## orthorhombic HfO₂ (Pca2₁), vacancy–Ti defect pair (V_O–Ti_Hf), charge -1, spin 1/2, on the O site with 4 Hf at a mean 2.18 Å, about C1 symmetry, nucleus: Ti with 6 O at 1.99 to 2.56 Å, part of the defect and with the most spin
DD-PBE0 on HSE06 geometries results
remark: not checked against measurements; the electron may be partly the host's own
quadrupole coupling eQVzz/h of ⁴⁷Ti: 39.5 MHz

## rutile (TiO₂), Ag incorporated on the Ti sublattice (Ag_Ti), charge -2, spin 1/2, about C2h symmetry, nucleus: Ti with 6 O at 1.85 to 2.00 Å, 3.58 Å from the atom with the most spin, mean of 4 alike
hybrid DFT (HSE06) results
remark: not checked against measurements
quadrupole coupling eQVzz/h of ⁴⁷Ti: -31.1 MHz
field-gradient asymmetry η: 0.27

## cubic MgO (Fm-3m), Ti–B defect pair (Ti_Mg–B_Mg), charge 0, spin 3/2, about C1 symmetry, nucleus: Ti with 6 O at 2.08 to 2.26 Å, part of the defect and with the most spin
PBEsol on HSE06 geometries results
remark: not checked against measurements; a state with opposed spins is lower; the ground state is unsure
quadrupole coupling eQVzz/h of ⁴⁷Ti: -21.0 MHz

## monoclinic Ga₂O₃, Ti–F defect pair (Ti_Ga–F_O), charge +1, spin 1/2, on the O site with 3 Ga at a mean 1.91 Å and the Ga site with 6 O at a mean 2.00 Å, about C1 symmetry, nucleus: Ti with 5 O at 1.95 to 2.14 Å and 1 F at 2.14 Å, part of the defect and with the most spin
hybrid DFT (HSE06) results
remark: not checked against measurements
quadrupole coupling eQVzz/h of ⁴⁷Ti: -32.3 MHz
field-gradient asymmetry η: 0.56

## 4H-SiC, C–Ti defect pair (Cᵢ–Ti_Si), 4H polytype, charge +1, spin 1/2, on the quasi-cubic site of Si, about Cs symmetry, nucleus: Ti with 6 C at 1.98 to 2.59 Å, part of the defect, 2.31 Å from the atom with the most spin
r2SCAN on HSE06 geometries results
remark: not checked against measurements; this charge is never the stable one
quadrupole coupling eQVzz/h of ⁴⁷Ti: 53.7 MHz

## hafnon (HfSiO₄), vacancy–Ti defect pair (V_O–Ti_Hf), charge -1, spin 1/2, about Cs symmetry, nucleus: Ti with 7 O at 2.11 to 2.27 Å, part of the defect and with the most spin
r2SCAN on HSE06 geometries results
remark: not checked against measurements
quadrupole coupling eQVzz/h of ⁴⁷Ti: 56.1 MHz